DFT results

crystal, space group, case, theory, remark, defect formation energy [eV]
CsNaSe, "P4/nmm, #129", "H_i[0], pure-element reservoirs, 24-atom supercell", r²SCAN, -, 1.75
HfPtGe, "Pnma, #62", "H_i[0], pure-element reservoirs, 24-atom supercell", HSE, doubtful: it includes the strain energy of another functional's geometry, 0.60
TaPt6Al, P4/mmm, "neutral Al-on-Pt antisite (next to 8 Pt and 4 Ta), 32-atom cell, from the pure elements", rVV10, -, 0.54
Pt8In2P, P4/mmm, "neutral In interstitial, 33-atom cell, from the pure elements", PET-MAD-S 1.6 (machine-learned potential), -, 2.53
Ba2In4GeSn3, "P-4m2, #115", "In_Sn[0] (5-fold site), pure-element reservoirs, 30-atom supercell", r²SCAN, -, -0.18
AgCu4Zn8, "C2/m, #12", "H_i[0], pure-element reservoirs, 26-atom supercell", GGA-PBEsol, -, 0.67
Pd9Al2Bi, "P4/mmm, #123", "V_Pd[0] (site 1 of 4), pure-element reservoirs, 48-atom supercell", r²SCAN, -, 0.66
InGa5Te3Se3, -, "V_Se[0] (site 1 of 3) in a sheet, pure-element reservoirs, 36-atom supercell", PET-OMat-S+D3(BJ) (machine-learned potential), -, 2.52
CaMg2Zn9, "C2/m, #12", "V_Zn[0] (site 2 of 3), pure-element reservoirs, 36-atom supercell", MACE-MPA-0 (machine-learned potential), -, 0.46
K5PdO2Br, "P4/mmm, #123", "K_i[0], pure-element reservoirs, 36-atom supercell", LDA, doubtful: it includes the strain energy of another functional's geometry, 0.51
LiSc2TaO6, "R3, #146", "V_O[0] (4-fold site), pure-element reservoirs, 70-atom supercell", GGA-PBEsol, -, 6.24
Mn5PtNi6, "Pmmm, #47", "V_Ni[0] (next to 8 Mn and 4 Ni), pure-element reservoirs, 24-atom supercell", GGA-PBEsol, -, 1.96
Nb3Mo13, Pm-3m, "neutral Nb vacancy, 32-atom cell, Mo-rich", HSE, doubtful: it includes the strain energy of another functional's geometry, 4.36
nickel (Ni), -, "Ni_i[0], pure-element reservoirs, 27-atom supercell", GGA-PBEsol, doubtful: two programs disagree under PBEsol, 5.93
Ni6InSb, P-6m2, "neutral H interstitial, 24-atom cell, from the pure elements", PET-OMat-S (machine-learned potential), -, -0.32
BaPtIn5, "P4/mmm, #123", "V_Pt[0], pure-element reservoirs, 28-atom supercell", GGA-PBEsol, -, 2.36